First-principles data

HSE06 on r2SCAN geometries predicts that a Ga atom (bonded to 4 O at 1.80 to 1.89 Å) in InGaZnO4 in the amorphous state (quenched, defect-free, sample ID 6) (remark: such values missed their lab check; a learned potential made the glass) has a ⁷¹Ga C_Q of -19.1 MHz.